Simulation summary

Calculations on AlN(10-10) [P63mc] with a Nd(0001) [P63/mmc] overlayer with r2SCAN+rVV10 (remark: this method failed a lab check: work of separation) yield a work of separation W_sep of 2.44 J/m2.